Simulation summary

Crystal, Space group, Theory, Result
ZrNbMoS5, Cm, r²SCAN+rVV10, net moment 0.00 μB per atom
Si2CO2, No. 4, r²SCAN+rVV10, net moment 0.00 μB per atom
CrTiO4, Cmmm, r²SCAN, volume 10.0 Å³ per atom
Tc3MnRu3B3, No. 186, PBEsol, net moment 0.00 μB per atom